Simulation summary

According to HSE06, a Ge DB (three Ge back bonds) with the DB atom replaced by As near the GeO2/Ge(001) interface (1.4 angstroms inside the germanium from interface 2) (remark: one site in one model; shallow levels aren't counted) has a stable charge across the gap of Ge of 0.00 e.

At the r2SCAN level, V_O near the Al2O3/Ge(001) interface (Al2O3 on the top face of Ge(001), site bonded to 3 Al in the amorphous Al2O3, 6.0 Å from interface 1) (remark: one site in one model; shallow levels aren't counted; includes a wider rearrangement of the stack; a lower structure may be missing) shows a stable charge across the gap of Ge of 2 e.